Simulation summary

CO2(a) → CO(a) + O(a) on the Mo(321) facet | rev-vdW-DF2 (remark: this method missed its lab check) | energy barrier for the surface reaction from the adsorbed initial state 0.42 eV | energy of the activated complex relative to the reactant in the gas phase -1.66 eV
CHCH2CH2C(a) → CCH2CH2C(a) + H(a) on the Ir(111) facet | RPBE//rev-vdW-DF2 (remark: the saddle has no imaginary mode on a rigid slab) | energy barrier for the surface reaction from the adsorbed initial state 0.05 eV
the reaction Si2Cl6* → SiCl2SiCl3* + Cl* on Si-terminated tetragonal MoSi2(112) precovered with 9.7 O per nm², 1.24 nm² cell | RPBE//rev-vdW-DF2 (remark: the surface itself rearranges; the layer rearranges into a lower form than its reference; the layer has a lower arrangement that the search missed; counts from the reactant's rearranged layer; the search may have missed a lower arrangement of the layer; may include a further rebuilding of the surface; the barrier may be too low, as DFT didn't follow the whole path; the reactant is unbound in this method, so this means little) | energy barrier for the surface reaction from the adsorbed initial state 1.10 eV
CH2CHCH2NC* -> CH2CHCHNC* + H* on δ-Ni2Si(100) with Ni termination, in the b < a < c setting | rev-vdW-DF2 (remark: this method missed its lab check) | energy barrier for the surface reaction from the adsorbed initial state 0.89 eV